With DFT-r2SCAN, we obtain for vacancy-mediated magnesium diffusion in Ru2Al3 in I4/mmm (Ru-site substitutional–vacancy pair, vacancy also on the Ru site) (remark: not checked against measurements; an upper bound; activation energies built on it missed their lab check) a migration barrier within the (001) plane of 3.24 eV, an Em (3D), upper bound of 6.56 eV and a highest transition-state energy among the impurity hops, referenced to the ground-state impurity–vacancy complex of 2.25 eV.
With DFT-r2SCAN, we obtain for sodium on the titanium site in RuTi in Pm-3m (remark: not checked against measurements; may not be converged with the cell's size) a defect formation energy of dissolved Na, chemical potentials fixed by bulk Na and bulk Ti of 3.56 eV.
With LAK on r2SCAN geometries, we obtain for an In atom (bonded to 5 O; 2.83 Å from the defect) at an O vacancy (charge +2; the missing O was bonded to 2 In and 1 Ga; nearest metals Ga at 1.9 Å, In at 2.5 Å, In at 2.8 Å, In at 3.2 Å and In at 3.6 Å) in amorphous In-Ga oxide (In:Ga = 2:1) (remark: such values missed their lab check, which had only other elements; a learned potential made the glass; includes a lasting rearrangement of the glass) an indium-115 quadrupolar coupling C_Q of 195 MHz.
Calculations on atomic Ni adsorbed on Ni-terminated δ-Ni2Si(100) (axes b < a < c) precovered with 1.9 PF3 per nm² (supercell area of 1.05 nm²) with r2SCAN+rVV10//rev-vdW-DF2 (remark: the same calculation in rev-vdW-DF2 missed its lab check on clean surfaces) yield a formation energy relative to the Ni bulk phase of 0.21 eV and an E_ads − E_ads(clean surface), positive if weaker of 0.01 eV.
Calculations on the reactant complex of the gas-phase reaction Al(CH3CH(CH3)O)(CH3)2 + SiCl(OSiH3)3 → Al(CH3CH(CH3)O)(CH3)Cl + Si(CH3)(OSiH3)3 (singlet; second reactant: a molecular model of a chloride; surface modeled: silica) with ωB97M-V//ωB97X-D3(BJ) (remark: not checked against measurements) yield a ΔH_298 with respect to the isolated reactants of -95.2 kJ/mol.
Calculations on an AbC CaB-stacked parallel bilayer of CdCl2 over HfSe2 (stacking sequence read from the bottom up, capital letters denote anions, lattice-matched by strain) with optB86b-vdW (remark: not checked against measurements) yield an electrostatic potential difference (vacuum above minus vacuum below) of 76.9 mV.
Calculations on chromium at a substitutional site in diamond (C) (q = +1, S = 1/2, n_def = 1 × 10²⁰ cm⁻³, no scattering by free electrons or holes) with r2SCAN + T-matrix and Boltzmann transport (remark: this method missed its lab check on dopants that give free carriers; leaves out scattering by the defect's spin or reorientation; rough, as its electronic state depends on the k-points; sensitive to a small gap between the defect's levels) yield a phonon thermal conductivity at 200 K of 751 W/(m K), a phonon thermal conductivity at 400 K of 424 W/(m K) and a phonon thermal conductivity at 600 K of 380 W/(m K).
Calculations on MoCl5 adsorbed on Mo(321) precovered with 5.4 Al per nm² (1.11 nm² cell) with optB88-vdW//rev-vdW-DF2 (remark: the same calculation in rev-vdW-DF2 missed its lab check on clean surfaces; it may split as it lands) yield an adsorption energy, with more negative values meaning stronger binding of -4.89 eV.
Calculations on Si on Al's site next to Ti on Al's site in wurtzite AlN in P63mc (charge -1, C1 symmetry, local vibrational mode: the only one, mainly a stretch of N-Si) with PBEsol at r2SCAN's lattice yield an ω_harm of 937 1/cm.
Calculations on a Zn atom (bonded to 4 O; to 5 O without the defect; 2.07 Å from the defect) at an O vacancy with one H 3.9 Å away (charge +1; as H on metal; the missing O was bonded to 1 In and 3 Zn; the metals nearest to the vacant site are Zn at 2.0 Å, Zn at 2.1 Å, Zn at 2.4 Å, In at 2.5 Å and In at 3.0 Å) in amorphous In-Ga-Zn oxide (In:Ga:Zn = 3:1:1) with DFT-r2SCAN (remark: not checked against measurements; a learned potential made the glass; without the cell's charged background, about 0.2 eV higher per unit of positive charge; with the core hole its sign may differ) yield a Zn 1s XPS binding energy shift (initial-state approximation) referenced to the mean of all Zn sites in the defect-free film of 0.71 eV and a defect-induced initial-state shift in the Zn 1s binding energy of the same atom of 0.57 eV.
Calculations on a Zn atom (bonded to 4 O; 3.98 Å from the defect) at an O vacancy (charge +2; the missing O was bonded to 4 Zn; nearest metals Zn at 2.0 Å, Zn at 2.1 Å, Zn at 2.3 Å, Zn at 2.5 Å and Zn at 3.5 Å) in amorphous InZnO_x (In/Zn = 1/2) with LAK on r2SCAN geometries (remark: such values missed their lab check; a learned potential made the glass; includes a lasting rearrangement of the glass; the sign means little, as η is near 1) yield a ⁶⁷Zn quadrupolar coupling constant C_Q of 17.8 MHz.
Calculations on an O atom (bonded to 3 In; 3.41 Å from the defect) at interstitial H (charge -1; as H on metal; nearest metals In at 1.7 Å, In at 3.1 Å, In at 3.1 Å, In at 3.2 Å and In at 3.5 Å) in amorphous In2O3 with HSE06 on r2SCAN geometries (remark: such values missed their lab check; a learned potential made the glass; usually not the lowest form at this charge; includes a lasting rearrangement of the glass) yield a ¹⁷O C_Q of 4.92 MHz.